First-principles data

Calculations on an O vacancy with added S near the interface of amorphous Al2O3 on β-Ga2O3(-201) (1.1 Å into the β-Ga2O3 from interface 1) with HISS (remark: one site in one model; shallow levels aren't counted) yield a lowest-formation-energy charge state, EF at VBM of β-Ga2O3 of 2 e and an equilibrium charge state for EF at EC of β-Ga2O3 of 0.00 e.